Calculated properties

crystal, system, theory, remark, result
low-cristobalite SiO2(101) (single-silanol coverage: 4.9 nm⁻²), "band of the bend of OH bonded to Hf and Si (one mode per cell) at the reacting site after the step O-HfCl3* + Me2NNH2 → O-HfCl2(NHNMe2)* + HCl (earlier: HfCl4 binds at O-H and loses Cl as HCl), supercell cross-section 1.6 nm²", GGA-PBEsol, "not checked against measurements; the product may have lower forms; rough, from few k-points", in-plane IR intensity per cell (x + y) 340 km/mol
OH-terminated α-Al2O3(0001) with 15.3 bridging OH nm⁻², "band of the bend of CH bonded to two C and Ru (mixed with the C-C stretch of CH bonded to two C and Ru; the 3rd highest in wavenumber of 5 such; 2 modes per cell) at the reacting site after the step O-H* + RuCp2 → O-Ru(C5H5)* + CpH, supercell cross-section 1.4 nm²", GGA-PBEsol, not checked against measurements; the product may have lower forms, "infrared intensity I_⊥ (per cell, field perpendicular to the surface plane) 0.2 km/mol"